DFT-LDA predicts that a (001)-oriented AgCu$_3$ surface in No. 129 (13.7 Å thick) (remark: doubtful: it includes the strain energy of another functional's geometry) has a surface energy per unit area of 1.41 J m⁻². DFT (r2SCAN) gives a (100)-oriented LaSnO surface in No. 129 (8.1 Å thick) a surface energy per unit area of 0.67 J m⁻². DFT (PBEsol) gives a (100)-oriented LaCoNiAs$_2$ surface in No. 119 (8.1 Å thick) a surface energy per unit area of 1.20 J m⁻². PET-OMat-S (machine-learned potential) gives the (100) surface of Rh2AsBi in P21/c (7.6 Å film) a surface energy per unit area of 0.55 J m⁻². MEAM (force field) gives a (11$\bar{2}$0)-oriented MnFe$_3$Ni surface in No. 160 (6.1 Å thick) a surface energy per unit area of 2.10 J m⁻². hybrid DFT (HSE06) predicts that the (100) surface of SrPd2P4 in I4/mmm (13.8 Å film) (remark: doubtful: it includes the strain energy of another functional's geometry) has a surface energy per unit area of 0.48 J m⁻². DFT (PBEsol) gives the (10-10) surface of ScAu2Zn2Ga in P-3m1 (11.6 Å film) a surface energy per unit area of 1.23 J m⁻². r2SCAN+SOC predicts that a (110)-oriented BaCuAs surface in No. 109 (4.7 Å thick) (remark: doubtful: it includes the strain energy of another functional's geometry) has a surface energy per unit area of 0.60 J m⁻². DFT (PBEsol) predicts that a (110)-oriented HfZrRuRh surface in No. 216 (6.9 Å thick) has a surface energy per unit area of 1.98 J m⁻². hybrid DFT (HSE06) predicts that a (110)-oriented In$_3$P$_2$Sb surface in No. 36 (4.2 Å thick) has a surface energy per unit area of 0.40 J m⁻². HISS+SOC gives a (100)-oriented SrScAgTe$_3$ surface in No. 11 (16.2 Å thick) (remark: doubtful: it includes the strain energy of another functional's geometry) a surface energy per unit area of 0.57 J m⁻². DFT (PBEsol) predicts that the (11-20) surface of Co3AgCu3 in R3m (6.4 Å film) has a surface energy per unit area of 1.89 J m⁻². r2SCAN+SOC gives the (001) surface of IrPt8 in I4/mmm (5.8 Å film) (remark: doubtful: it includes the strain energy of another functional's geometry) a surface energy per unit area of 2.11 J m⁻². hybrid DFT (HSE06) predicts that a (001)-oriented K$_2$TiBr$_4$I$_2$ surface in No. 12 (12.5 Å thick) has a surface energy per unit area of 0.04 J m⁻². BEEF-vdW predicts that a (10$\bar{1}$0)-oriented Sc$_3$AgIn$_2$ surface in No. 164 (4.3 Å thick) (remark: doubtful: it includes the strain energy of another functional's geometry) has a surface energy per unit area of 1.17 J m⁻². PET-OMat-S (machine-learned potential) gives a (110)-oriented CoAsO$_4$ surface in No. 74 (6.0 Å thick) a surface energy per unit area of 0.75 J m⁻². DFT (PBEsol) gives a (11$\bar{2}$0)-oriented Y$_2$InP surface in No. 166 (7.7 Å thick) a surface energy per unit area of 1.23 J m⁻². DFT (r2SCAN) gives a (11$\bar{2}$0)-oriented Mg$_2$Pd$_3$Sb surface in No. 164 (6.8 Å thick) a surface energy per unit area of 0.92 J m⁻². EAM (force field) predicts that the (100) surface of CoPtNi2 in I-4m2 (9.0 Å film) has a surface energy per unit area of 2.34 J m⁻². DFT (r2SCAN) gives the (001) surface of V3B3C in Cmcm (4.4 Å film) a surface energy per unit area of 3.64 J m⁻². DFT (PBEsol) predicts that a (100)-oriented NbPd surface in No. 12 (13.6 Å thick) has a surface energy per unit area of 2.04 J m⁻². PET-OMat-S (machine-learned potential) gives the (111) surface of Na2PdH6 in Fm-3m (8.3 Å film) a surface energy per unit area of 0.15 J m⁻². hybrid DFT (HSE06) gives the (100) surface of Cu2FeSnS4 in I-42m (5.4 Å film) (remark: not the ground state; doubtful: it includes the strain energy of another functional's geometry) a surface energy per unit area of 0.91 J m⁻². DFT (r2SCAN) gives a (110)-oriented zinc metavanadate surface in No. 38 (7.4 Å thick) a surface energy per unit area of 0.36 J m⁻². DFT (r2SCAN) gives a (10$\bar{1}$0)-oriented PdPtSb$_2$ surface in No. 164 (10.7 Å thick) a surface energy per unit area of 0.70 J m⁻². PET-OMat-S (machine-learned potential) gives the (100) surface of Ba2HgAsBi in Cmc21 (9.5 Å film) a surface energy per unit area of 0.45 J m⁻². SevenNet-l3i5 (machine-learned potential) gives a (100)-oriented TiV$_3$ surface in No. 129 (4.5 Å thick) a surface energy per unit area of 2.15 J m⁻². HISS+SOC predicts that a (010)-oriented LaPdAuSn$_2$ surface in No. 11 (6.9 Å thick) (remark: doubtful: it includes the strain energy of another functional's geometry) has a surface energy per unit area of 1.07 J m⁻². hybrid DFT (HSE06) gives a (010)-oriented zinc metatitanate surface in No. 36 (13.7 Å thick) a surface energy per unit area of 0.46 J m⁻². DFT (PBEsol) gives a (10$\bar{1}$0)-oriented TiZn$_2$ Laves phase surface (8.6 Å thick) a surface energy per unit area of 1.78 J m⁻². DFT (r2SCAN) gives a (101)-oriented Hf$_2$Ti$_4$In$_2$C surface in No. 139 (4.9 Å thick) (remark: doubtful: the reference from which the result counts may be unsound) a surface energy per unit area of 1.68 J m⁻². DFT (r2SCAN) gives a (110)-oriented Ir$_3$PtAl$_4$ surface in No. 123 (8.2 Å thick) a surface energy per unit area of 2.17 J m⁻².